Calculated properties

* amorphous Ga2O3, O atom (bonded to 3 Ga; 3.29 Å from the defect) at interstitial H (charge +1; as a hydroxyl; nearest metals Ga at 2.5 Å, Ga at 2.6 Å, Ga at 2.6 Å, Ga at 3.2 Å and Ga at 3.3 Å): DFT-r2SCAN (remark: not checked against measurements; a learned potential made the glass; without the cell's charged background, about 0.2 eV higher per unit of positive charge; with the core hole its sign may differ) O 1s binding energy shift in the initial-state approximation, relative to the O mean in the pristine film -0.08 eV, initial-state ΔBE(O 1s) vs. the same atom without the defect 0.03 eV
* In-Ga-Zn oxide (amorphous, 4:1:1 metal atomic ratio), O atom (bonded to 2 In and 1 Ga; 3.83 Å from the defect) at interstitial H (charge -1; as H on metal; nearest metals In at 1.9 Å, In at 2.0 Å, Ga at 2.8 Å, In at 3.0 Å and In at 3.1 Å): DFT-r2SCAN (remark: not checked against measurements; a learned potential made the glass; usually not the lowest form at this charge; without the cell's charged background, about 0.2 eV higher per unit of positive charge; with the core hole its sign may differ) O 1s binding energy shift in the initial-state approximation, relative to the O mean in the pristine film -0.35 eV, initial-state ΔBE(O 1s) vs. the same atom without the defect -0.10 eV
* Ga-Zn-O in the amorphous phase (Ga:Zn at. ratio 5:1), O atom (bonded to 2 Ga and 1 Zn; to 3 Ga and 1 Zn without the defect; 2.90 Å from the defect) at an O vacancy (charge 0; the missing O was bonded to 3 Ga; nearest metals Ga at 1.4 Å, Ga at 1.5 Å, Ga at 2.1 Å, Ga at 3.2 Å and Ga at 3.3 Å): DFT-r2SCAN (remark: not checked against measurements; a learned potential made the glass; with the core hole its sign may differ) O 1s binding energy shift in the initial-state approximation, relative to the O mean in the pristine film 0.00 eV, initial-state ΔBE(O 1s) vs. the same atom without the defect 0.09 eV
* In-Ga-Zn oxide (amorphous, 2:1:1 metal atomic ratio), O atom (bonded to 2 In and 1 Ga; 3.22 Å from the defect) at an O vacancy (charge +2; the missing O was bonded to 1 In and 2 Ga; nearest metals In at 2.0 Å, Ga at 2.6 Å, Ga at 2.7 Å, Zn at 3.1 Å and Zn at 3.3 Å): DFT-r2SCAN (remark: not checked against measurements; a learned potential made the glass; without the cell's charged background, about 0.2 eV higher per unit of positive charge; with the core hole its sign may differ) O 1s binding energy shift in the initial-state approximation, relative to the O mean in the pristine film 0.46 eV, initial-state ΔBE(O 1s) vs. the same atom without the defect 0.16 eV
* amorphous In-Ga-Zn oxide (In:Ga:Zn = 4:2:3), O atom (bonded to 3 In; 3.91 Å from the defect) at an O vacancy holding two H (charge +2; as one H on metal and a hydroxyl; the missing O was bonded to 3 In; nearest metals In at 2.0 Å, In at 2.2 Å, In at 2.2 Å, Ga at 3.0 Å and Zn at 3.1 Å): DFT-r2SCAN (remark: not checked against measurements; a learned potential made the glass; without the cell's charged background, about 0.2 eV higher per unit of positive charge; with the core hole its sign may differ) O 1s binding energy shift in the initial-state approximation, relative to the O mean in the pristine film -0.18 eV, initial-state ΔBE(O 1s) vs. the same atom without the defect 0.07 eV
* a-InGaZnO4 (cooling rate 270 K/ps), O atom (bonded to 2 In and 1 Ga; 2.75 Å from the defect) at interstitial H (charge -1; as H on metal; nearest metals Ga at 1.7 Å, In at 2.0 Å, In at 2.7 Å, Ga at 3.1 Å and Ga at 3.1 Å): DFT-r2SCAN (remark: not checked against measurements; a learned potential made the glass; usually not the lowest form at this charge; without the cell's charged background, about 0.2 eV higher per unit of positive charge; with the core hole its sign may differ) O 1s binding energy shift in the initial-state approximation, relative to the O mean in the pristine film 0.31 eV, initial-state ΔBE(O 1s) vs. the same atom without the defect 0.05 eV
* amorphous In2O3, O atom (of a hydroxyl; neighbours In at 2.16 Å (which has 5 O), In at 2.43 Å (6 O), In at 2.44 Å (6 O); H at 0.978 Å; 0.98 Å from the defect) at interstitial H (charge -1; as a hydroxyl; nearest metals In at 2.7 Å, In at 2.7 Å, In at 2.8 Å, In at 3.0 Å and In at 3.1 Å): DFT-r2SCAN (remark: not checked against measurements; a learned potential made the glass; it may ionize in a larger cell; metals trap two of the electrons, and in HSE06 such forms are almost never as stable as charge +1; without the cell's charged background, about 0.2 eV higher per unit of positive charge; with the core hole its sign may differ) O 1s binding energy shift in the initial-state approximation, relative to the O mean in the pristine film 0.50 eV, initial-state ΔBE(O 1s) vs. the same atom without the defect 0.62 eV
* In-Ga-Zn oxide (amorphous, 1:1:2 metal atomic ratio), O atom (bonded to 1 In, 1 Ga and 3 Zn; to 1 In, 1 Ga and 2 Zn without the defect; 2.91 Å from the defect) at an O vacancy (charge 0; the missing O was bonded to 1 In, 1 Ga and 2 Zn; nearest metals Ga at 1.7 Å, Zn at 1.7 Å, In at 1.8 Å, Zn at 2.3 Å and In at 3.4 Å): DFT-r2SCAN (remark: not checked against measurements; a learned potential made the glass; with the core hole its sign may differ) O 1s binding energy shift in the initial-state approximation, relative to the O mean in the pristine film -0.27 eV, initial-state ΔBE(O 1s) vs. the same atom without the defect -0.10 eV
* amorphous In-Ga-Zn oxide (In:Ga:Zn = 3:1:2), O atom (bonded to 1 In, 1 Ga and 2 Zn; 3.38 Å from the defect) at an O vacancy (charge 0; the missing O was bonded to 1 In, 1 Ga and 2 Zn; nearest metals Ga at 1.7 Å, Zn at 1.8 Å, Zn at 1.9 Å, In at 2.6 Å and Ga at 3.3 Å): DFT-r2SCAN (remark: not checked against measurements; a learned potential made the glass; with the core hole its sign may differ) O 1s binding energy shift in the initial-state approximation, relative to the O mean in the pristine film 0.47 eV, initial-state ΔBE(O 1s) vs. the same atom without the defect 0.01 eV
* amorphous In-Ga-Zn oxide (In:Ga:Zn = 5:1:6), O atom (bonded to 2 In, 1 Ga and 1 Zn; 2.22 Å from the defect) at interstitial H (charge -1; as a hydroxyl; nearest metals Zn at 2.4 Å, Zn at 2.5 Å, In at 2.6 Å, In at 2.6 Å and In at 3.1 Å): DFT-r2SCAN (remark: not checked against measurements; a learned potential made the glass; it may ionize in a larger cell; metals trap two of the electrons, and in HSE06 such forms are almost never as stable as charge +1; includes a lasting rearrangement of the glass; without the cell's charged background, about 0.2 eV higher per unit of positive charge; with the core hole its sign may differ) O 1s binding energy shift in the initial-state approximation, relative to the O mean in the pristine film 0.26 eV, initial-state ΔBE(O 1s) vs. the same atom without the defect 0.01 eV
* amorphous In-Ga-Zn oxide (In:Ga:Zn = 1:3:6), O atom (bonded to 4 Zn; 3.40 Å from the defect) at an O vacancy (charge +2; the missing O was bonded to 1 Ga and 2 Zn; nearest metals Zn at 1.9 Å, Ga at 2.4 Å, Zn at 2.5 Å, Ga at 2.8 Å and Zn at 3.6 Å): DFT-r2SCAN (remark: not checked against measurements; a learned potential made the glass; without the cell's charged background, about 0.2 eV higher per unit of positive charge; with the core hole its sign may differ) O 1s binding energy shift in the initial-state approximation, relative to the O mean in the pristine film -0.10 eV, initial-state ΔBE(O 1s) vs. the same atom without the defect -0.09 eV
* Ga-Zn-O in the amorphous phase (Ga:Zn at. ratio 1:2), O atom (bonded to 1 Ga and 3 Zn; 3.60 Å from the defect) at interstitial H (charge -1; as H on metal; nearest metals Zn at 1.6 Å, Zn at 1.8 Å, Ga at 2.8 Å, Ga at 2.9 Å and Ga at 3.1 Å): DFT-r2SCAN (remark: not checked against measurements; a learned potential made the glass; usually not the lowest form at this charge; without the cell's charged background, about 0.2 eV higher per unit of positive charge; with the core hole its sign may differ) O 1s binding energy shift in the initial-state approximation, relative to the O mean in the pristine film -0.24 eV, initial-state ΔBE(O 1s) vs. the same atom without the defect -0.15 eV
* amorphous In-Ga-Zn oxide (In:Ga:Zn = 2:1:2), O atom (bonded to 1 In, 1 Ga and 1 Zn; 3.32 Å from the defect) at interstitial H (charge +1; as a hydroxyl; nearest metals Zn at 2.5 Å, Zn at 2.6 Å, In at 2.8 Å, Zn at 2.9 Å and Zn at 3.0 Å): DFT-r2SCAN (remark: not checked against measurements; a learned potential made the glass; without the cell's charged background, about 0.2 eV higher per unit of positive charge; with the core hole its sign may differ) O 1s binding energy shift in the initial-state approximation, relative to the O mean in the pristine film -0.07 eV, initial-state ΔBE(O 1s) vs. the same atom without the defect 0.06 eV
* In-Ga-Zn oxide (amorphous, 10:1:1 metal atomic ratio), O atom (bonded to 4 In; 3.23 Å from the defect) at interstitial H (charge -1; as H on metal; nearest metals In at 1.9 Å, In at 2.2 Å, In at 2.5 Å, In at 3.4 Å and In at 3.6 Å): DFT-r2SCAN (remark: not checked against measurements; a learned potential made the glass; usually not the lowest form at this charge; includes a lasting rearrangement of the glass; without the cell's charged background, about 0.2 eV higher per unit of positive charge; with the core hole its sign may differ) O 1s binding energy shift in the initial-state approximation, relative to the O mean in the pristine film -0.03 eV, initial-state ΔBE(O 1s) vs. the same atom without the defect 0.02 eV
* In-Ga-Zn oxide (amorphous, 1:3:2 metal atomic ratio), O atom (bonded to 2 Ga and 1 Zn; 3.51 Å from the defect) at interstitial H (charge +1; as a hydroxyl; nearest metals Ga at 2.4 Å, Zn at 2.5 Å, Ga at 2.9 Å, In at 3.0 Å and In at 3.0 Å): DFT-r2SCAN (remark: not checked against measurements; a learned potential made the glass; without the cell's charged background, about 0.2 eV higher per unit of positive charge; with the core hole its sign may differ) O 1s binding energy shift in the initial-state approximation, relative to the O mean in the pristine film 0.22 eV, initial-state ΔBE(O 1s) vs. the same atom without the defect 0.05 eV
* In-Zn-O in the amorphous phase (In:Zn at. ratio 1:5), O atom (bonded to 2 In and 2 Zn; 3.99 Å from the defect) at interstitial H (charge -1; as a hydroxyl; nearest metals Zn at 2.4 Å, Zn at 2.5 Å, In at 2.6 Å, Zn at 2.7 Å and In at 2.9 Å): DFT-r2SCAN (remark: not checked against measurements; a learned potential made the glass; it may ionize in a larger cell; metals trap two of the electrons, and in HSE06 such forms are almost never as stable as charge +1; without the cell's charged background, about 0.2 eV higher per unit of positive charge; with the core hole its sign may differ) O 1s binding energy shift in the initial-state approximation, relative to the O mean in the pristine film -0.24 eV, initial-state ΔBE(O 1s) vs. the same atom without the defect -0.14 eV
* In-Ga-Zn oxide (amorphous, 2:2:1 metal atomic ratio), O atom (bonded to 2 In, 1 Ga and 1 Zn; 3.62 Å from the defect) at interstitial H (charge -1; as a hydroxyl; nearest metals Zn at 2.3 Å, Ga at 2.4 Å, Ga at 2.4 Å, In at 2.8 Å and In at 2.9 Å): DFT-r2SCAN (remark: not checked against measurements; a learned potential made the glass; it may ionize in a larger cell; metals trap two of the electrons, and in HSE06 such forms are almost never as stable as charge +1; without the cell's charged background, about 0.2 eV higher per unit of positive charge; with the core hole its sign may differ) O 1s binding energy shift in the initial-state approximation, relative to the O mean in the pristine film 0.22 eV, initial-state ΔBE(O 1s) vs. the same atom without the defect 0.07 eV
* amorphous In-Ga-Zn oxide (In:Ga:Zn = 3:1:1), O atom (bonded to 3 In and 1 Zn; 3.65 Å from the defect) at an O vacancy holding one H (charge +1; as H on metal; the missing O was bonded to 3 In and 1 Ga; nearest metals Ga at 2.0 Å, In at 2.3 Å, In at 2.4 Å, In at 2.5 Å and In at 2.9 Å): DFT-r2SCAN (remark: not checked against measurements; a learned potential made the glass; without the cell's charged background, about 0.2 eV higher per unit of positive charge; with the core hole its sign may differ) O 1s binding energy shift in the initial-state approximation, relative to the O mean in the pristine film 0.13 eV, initial-state ΔBE(O 1s) vs. the same atom without the defect 0.16 eV
* In-Ga-O in the amorphous phase (In:Ga at. ratio 3:1), O vacancy holding one H (charge +1): DFT-r2SCAN (remark: not checked against measurements; a learned potential made the glass; without the cell's charged background, about 0.2 eV higher per unit of positive charge; with the core hole its sign may differ; some sites include a lasting rearrangement of the glass) O 1s core-level shift ΔE_B in the initial-state approximation, averaged over all O within 4 Å of the defect and referenced to those atoms without the defect (mean value for 12 sites) 0.09 eV, initial-state ΔE_B(O 1s) (mean for the defect's O neighbors within 4 Å, referenced to the same atoms in the defect-free cell, lowest of 12 sites) -0.03 eV, defect-induced change in the average initial-state 1s binding energy of the same oxygen atoms within 4 Å of the defect (maximum across 12 sites) 0.21 eV
* In-Ga-Zn oxide (amorphous, 5:1:3 metal atomic ratio), O atom (bonded to 3 In; 3.19 Å from the defect) at interstitial H (charge +1; as a hydroxyl; nearest metals Zn at 2.4 Å, In at 2.6 Å, Ga at 2.6 Å, In at 2.8 Å and In at 3.1 Å): DFT-r2SCAN (remark: not checked against measurements; a learned potential made the glass; without the cell's charged background, about 0.2 eV higher per unit of positive charge; with the core hole its sign may differ) O 1s binding energy shift in the initial-state approximation, relative to the O mean in the pristine film -0.42 eV, initial-state ΔBE(O 1s) vs. the same atom without the defect 0.10 eV
* In-Zn-O in the amorphous phase (In:Zn at. ratio 5:1), O atom (bonded to 3 In; 3.39 Å from the defect) at interstitial H (charge -1; as a hydroxyl; nearest metals Zn at 2.1 Å, In at 2.5 Å, In at 2.5 Å, In at 2.6 Å and In at 3.2 Å): DFT-r2SCAN (remark: not checked against measurements; a learned potential made the glass; it may ionize in a larger cell; metals trap two of the electrons, and in HSE06 such forms are almost never as stable as charge +1; without the cell's charged background, about 0.2 eV higher per unit of positive charge; with the core hole its sign may differ) O 1s binding energy shift in the initial-state approximation, relative to the O mean in the pristine film 0.42 eV, initial-state ΔBE(O 1s) vs. the same atom without the defect 0.07 eV
* In-Ga-O in the amorphous phase (In:Ga at. ratio 1:5), O vacancy holding one H (charge +1): DFT-r2SCAN (remark: not checked against measurements; a learned potential made the glass; without the cell's charged background, about 0.2 eV higher per unit of positive charge; with the core hole its sign may differ; some sites include a lasting rearrangement of the glass) O 1s core-level shift ΔE_B in the initial-state approximation, averaged over all O within 4 Å of the defect and referenced to those atoms without the defect (mean value for 6 sites) 0.19 eV, initial-state ΔE_B(O 1s) (mean for the defect's O neighbors within 4 Å, referenced to the same atoms in the defect-free cell, lowest of 6 sites) 0.03 eV, defect-induced change in the average initial-state 1s binding energy of the same oxygen atoms within 4 Å of the defect (maximum across 6 sites) 0.33 eV